amorphous In-Ga-O with In:Ga = 1:1, O atom (bonded to 1 In and 2 Ga; 3.33 Å from the defect) at an O vacancy with one H 2.1 Å away (charge -1; as H on metal; the missing O was bonded to 3 Ga; the metals nearest to the vacant site are Ga at 1.7 Å, In at 1.7 Å, Ga at 2.7 Å, Ga at 3.3 Å and Ga at 3.4 Å)
functional: DFT (r2SCAN)
remark: such values missed their lab check; a learned potential made the glass; metals trap two of the electrons, and in HSE06 such forms are almost never as stable as charge +1; includes a lasting rearrangement of the glass
quadrupole coupling C_Q of ¹⁷O: 3.54 MHz
field-gradient asymmetry η: 0.67

extra Ir atom in borophosphosilicate glass with 3 B and 2 P per 14 Si, ground-state site in each structural model, averaged over models
functional: r²SCAN+rVV10 on r²SCAN geometries
remark: not checked against measurements; the glass is a bond-switching model; inside a band
transition level above valence band (+3/+2): -0.34 eV

amorphous In-Zn-O with In:Zn = 1:5, Zn atom (bonded to 4 O; 2.55 Å from the defect) at interstitial H (charge +1; as a hydroxyl; nearest metals Zn at 2.4 Å, Zn at 2.5 Å, Zn at 2.5 Å, Zn at 2.6 Å and Zn at 2.6 Å)
functional: DFT (r2SCAN)
remark: such values missed their lab check; a learned potential made the glass; includes a lasting rearrangement of the glass
quadrupole coupling C_Q of ⁶⁷Zn: 26.7 MHz
field-gradient asymmetry η: 0.04

polar orthorhombic (Pca21) Hf0.5Zr0.5O2, +2% biaxially strained (101) film, disorder represented by a single Hf16Zr16O64 SQS, concerted polarization flip, polar and spacer layers exchanging roles
functional: DFT (PBEsol)
remark: not checked against measurements; another path to the same state is lower
switching barrier: 80.8 meV per formula unit

MgO (Fm-3m), Sc on Mg's site next to Ti on Mg's site, charge +1, spin 1, about C2v symmetry, nucleus: O with 6 Mg at 2.08 to 2.11 Å, 4.7 Å from the atom with the most spin, mean of 2 alike
functional: hybrid DFT (HSE06)
isotropic ¹⁷O hyperfine coupling a: -0.45 MHz
axial ¹⁷O hyperfine coupling b (A∥ = a + 2b): -0.14 MHz
quadrupole coupling eQVzz/h of ¹⁷O: 0.19 MHz
field-gradient asymmetry η: 0.15
net spin on the atom (in its Voronoi cell): 0.001 electrons

perovskite-phase BaTiO3 with In occupying 1 of the Ti sites and F occupying 1 of the O sites in 8 formula units, most stable configuration found, fully relaxed cell, P1 symmetry
functional: HSE06 on r²SCAN+rVV10 geometries
remark: not checked against measurements
theoretical band gap: 3.9 eV

clean (110) surface of tungsten, I atom (bonded to Si, and to W of the surface; one of 2 alike) of intact adsorbed SiH2I2, areal coverage of 0.88 per square nanometer
functional: RPBE ΔSCF on r²SCAN+rVV10 geometries
remark: its lab check passed, but had no case like this; at best metastable, as a reacted form is lower
core-level I 3d5/2 binding energy (from the Fermi level, calibrated to one measured line): 619.67 eV

Zr(C2H5)Br3* on Al-terminated D0₂₃ (tI16) ZrAl3(110)
functional: RPBE//rev-vdW-DF2
remark: the same calculation in rev-vdW-DF2 missed its lab check
formation energy (against Zr(s), HBr(g), CH4(g) and H2(g)): -3.50 eV

formation of NH2* and H* from NH3* on the Al/Ni-terminated NiAl(110) slab with NH preadsorbed at a surface density of 6.4 nm⁻², supercell area of 0.94 nm²
functional: RPBE//rev-vdW-DF2
remark: not checked against measurements; the surface itself rearranges
reaction energy (each species adsorbed separately): 0.08 eV

amorphous In-Zn oxide (In:Zn = 1:3), O atom (neighbours Zn at 2.01 Å (which has 4 O), Zn at 2.02 Å (4 O), In at 2.17 Å (5 O), In at 2.36 Å (5 O); 2.58 Å from the defect) at an O vacancy (charge +2; the missing O was bonded to 2 In and 2 Zn; nearest metals In at 2.4 Å, In at 2.5 Å, Zn at 2.5 Å, Zn at 2.9 Å and Zn at 2.9 Å)
functional: DFT (r2SCAN)
remark: not checked against measurements; a learned potential made the glass; without the cell's charged background, about 0.2 eV higher per unit of positive charge; with the core hole its sign may differ
initial-state O 1s binding-energy shift (relative to its element's mean in the defect-free film): 0.74 eV
initial-state O 1s binding-energy shift (relative to the same atom without the defect): 0.51 eV

amorphous InGaZnO4 (cooled at 3 K/ps), O atom (bonded to 2 In, 1 Ga and 1 Zn; 3.08 Å from the defect) at an O vacancy with one H 2.3 Å away (charge -1; as H on metal; the missing O was bonded to 2 In and 1 Ga; the metals nearest to the vacant site are Ga at 1.4 Å, In at 1.8 Å, In at 2.2 Å, Ga at 3.3 Å and Zn at 3.5 Å)
functional: DFT (r2SCAN)
remark: such values missed their lab check; a learned potential made the glass; metals trap two of the electrons, and in HSE06 such forms are almost never as stable as charge +1
quadrupole coupling C_Q of ¹⁷O: 2.60 MHz
field-gradient asymmetry η: 0.64

monoclinic O2Zr, gold-on-zirconium substitution (Au_Zr), total spin moment of 1 μB in the -2 charge state and 0 μB in the -3 charge state, with a metastable structure in the -2 charge state
functional: DD-r²SCAN
remark: it has rearranged away from the named sites; such values missed their lab check
vertical emission energy if radiative (electron capture at charge -2): 0.93 eV
vertical photoionization energy (electron release from charge -3): 4.37 eV